- MnCo4Ni3 in P-4m2, no. 115: GGA-PBE formation energy 0.0 eV/atom
- CoPtNi2 in Pmmm: DFT-LDA (remark: doubtful: it includes the strain energy of another functional's geometry) formation energy 0.0 eV/atom
- TaRhCo2 in P4/mmm: r2SCAN meta-GGA (remark: doubtful: it includes the strain energy of another functional's geometry) formation energy -0.2 eV/atom
- SiIn in P63mc, no. 186: GGA-PBE formation energy 0.5 eV/atom
- rock-salt gallium nitride in Fm-3m, no. 225: vdW-DF-cx (remark: doubtful: it includes the strain energy of another functional's geometry) formation energy -0.3 eV/atom; vs measured: GaN (P63mc): formation enthalpy = -37.7 kcal/mol (N2 equilibrium pressure)
- Sr3HfTi2O9 in Cmmm, no. 65: SevenNet-0 (machine-learned potential) formation energy -3.2 eV/atom
- Co4VZrSi4 in C2/m, no. 12: GGA-PBE (remark: doubtful: it includes the strain energy of another functional's geometry) formation energy -0.5 eV/atom
- SnGeS2 in Cc, no. 9: r2SCAN+rVV10 (remark: doubtful: it includes the strain energy of another functional's geometry) formation energy -0.4 eV/atom
- Sn2Ge5S7 in C2/m, no. 12: WC formation energy -0.4 eV/atom
- Li2Ba2Cd3Sn3 in Cm, no. 8: PET-OMAD-S (machine-learned potential) formation energy -0.4 eV/atom
- Hf2ZrSiO8 in Pmm2, no. 25: GGA-PBE (remark: doubtful: it includes the strain energy of another functional's geometry) formation energy -3.0 eV/atom
- GaAl6BN8 in P-42m: GGA-PBE formation energy -1.1 eV/atom